When the reaction O-H* + SiMe3(NEt2) → O-SiMe3* + HNEt2 (SiMe3(NEt2) = (diethylamino)trimethylsilane) on amorphous SiO2 film surface with an areal OH density of 4.1/nm² (1.45 nm² periodic slab model) is calculated with optB88-vdW//r2SCAN+rVV10 (remark: r2SCAN+rVV10 missed its lab check on barriers; one patch of a glass that a learned potential made; the adsorbed and transition states count from slightly different forms of the surface; the reference surface relaxed to a lower form; the slab has a lower form), the activation barrier (from the adsorbed state) is 0.33 eV.